amorphous SiO2 terminated with free OH groups at 1.4 per nm², etch step (*O)3Si(OH) + HF(g) + H2O(g) → (*O)2SiF(OH) + *OH + H2O(g) (HF breaking the Si-O back bond, with H2O as the proton's relay), Si site, reactant r(Si-O) = 1.62, 1.63, 1.65, 1.66 Å, rupture of the 1.66 Å bond, A_cell = 1.45 nm² by HSE06-D3(BJ)//r2SCAN+rVV10 with a ωB97M-V cluster correction (remark: r2SCAN+rVV10 missed its lab check on barriers; one patch of a glass that a learned potential made; one site of one small amorphous model; the surface is metastable, as it has a lower form) => transition-state energy (relative to the separated reactants) -0.52 eV, reverse barrier (from the adsorbed products) 2.09 eV
amorphous Si3N4 with surface densities of 4.3 NH2 and 4.3 NH per nm², reaction N-H* + Hf(MeCp)2Me(OMe) → N-Hf(MeCp)2(OMe)* + CH4 (Hf(MeCp)2Me(OMe) = methoxo(methyl)bis(methylcyclopentadienyl)hafnium) at a full inhibitor layer of acetic acid (bound by AcOH + NH2* → C2H3O2* + NH3; 4.3 per nm²), less one molecule per cell,, 1.16 nm² periodic slab model by optB88-vdW//r2SCAN+rVV10 (remark: not checked against measurements; a spectator ligand has slipped on or left its metal; its edge-sharing tetrahedra may be unusually reactive; one patch of a glass that a learned potential made; the slab has a lower form) => transition-state energy (relative to the separated reactants) 0.82 eV, activation barrier (from the adsorbed state) 2.16 eV, shift of the transition-state energy by the inhibitor (inhibited less uninhibited surface, each at its best site) 0.98 eV, reaction energy (from the separated reactants to the adsorbed products) -1.31 eV, reaction energy (from the separated reactants to the separated products) -1.25 eV